DFT results

compound, case, functional, remark, activation barrier from the adsorbed reactant [eV]
Al(acac)* → Al* + acac* on the Ru(10-15) surface, acac: acetylacetonate, RPBE//rev-vdW-DF2, "the barrier may be too low, as DFT didn't follow the whole path", 1.12